tetragonal Ga2Se2Te [I41md], biaxially strained by +1% in the (100) plane, cell otherwise fixed by MS-PBEl (remark: doubtful) → directionally averaged hole effective mass (harmonic mean) 0.573 mₑ
8H-zinc(II) sulfide [P63mc], (11-20) plane strained biaxially by -2.4% by N12 → directionally averaged hole effective mass (harmonic mean) 0.464 mₑ; vs lab value: unstrained ZnS (phase not stated): hole mass 0.59 m_e
tetragonal Pb2SnTiO6 [P4/mmm] by DFT (r2SCAN) → directionally averaged hole effective mass (harmonic mean) 0.516 mₑ, median of the optical transition energies 6.183 eV
tetragonal Ga4AlAs5 [I-4], (001) plane strained biaxially by +1% by DFT (r2SCAN) → directionally averaged hole effective mass (harmonic mean) 0.151 mₑ, strain energy per atom 1.621 meV per atom, ⟨σ_∥⟩ (tension positive) 1.199 GPa
orthorhombic InAlS2Se [Cmc21], (010) plane strained biaxially by +1.5% by r2SCAN+D3(BJ) → directionally averaged hole effective mass (harmonic mean) 0.831 mₑ, strain energy per atom 4.169 meV per atom, ⟨σ_∥⟩ (tension positive) 1.909 GPa
tetragonal digallium pentatelluride (Ga2Te5) [I4/m], +3.38% [001]/[100] shear strain by AM05 (remark: doubtful) → directionally averaged hole effective mass (harmonic mean) 0.305 mₑ
trigonal In2AlN3 [P3m1], +1.5% uniaxial deformation along [0001] by DFT (LDA) → directionally averaged hole effective mass (harmonic mean) 0.222 mₑ
CsSn2Br5 [I4/mcm] by DFT (r2SCAN) → directionally averaged hole effective mass (harmonic mean) 1.835 mₑ
monoclinic C18H14N2O2Te2 [P21/c] by r2SCAN+D3(BJ) (remark: doubtful) → directionally averaged hole effective mass (harmonic mean) 3.270 mₑ
trigonal NaLiZnTe2 [P3m1] by DFT-PBEsol → directionally averaged hole effective mass (harmonic mean) 0.363 mₑ
Rb4Te3Se [Pm] by revTPSS → directionally averaged hole effective mass (harmonic mean) 0.660 mₑ, median of the optical transition energies 4.718 eV
rhombohedral Ag2TiCl6 [R-3] by rev-vdW-DF2 → directionally averaged hole effective mass (harmonic mean) 1.795 mₑ, shear modulus (VRH average) 7.85 GPa, Hill-averaged Young's modulus 21.33 GPa, c11 36.46 GPa, c12 23.61 GPa
Bi2WO6 [C2/m], -3% biaxial strain in the (100) plane, other dimensions held by DFT (r2SCAN) (remark: doubtful) → directionally averaged hole effective mass (harmonic mean) 2.143 mₑ
rhombohedral SnHg2ZnTe4 [R3m] by DFT-PBEsol (remark: doubtful: the gap is so narrow that the bands may be inverted) → directionally averaged hole effective mass (harmonic mean) 0.378 mₑ
rhombohedral Cs3K2AgSb2 [R-3m], biaxially strained by -3.6% in the (10-10) plane, cell otherwise fixed by DFT-PBEsol (remark: doubtful) → directionally averaged hole effective mass (harmonic mean) 0.948 mₑ
monoclinic K4Pt2Te3Se [Cm], biaxially strained by +1.6% in the (100) plane, cell otherwise fixed by DFT-PBEsol → directionally averaged hole effective mass (harmonic mean) 1.457 mₑ, strain energy per atom 3.510 meV per atom, ⟨σ_∥⟩ (tension positive) 1.143 GPa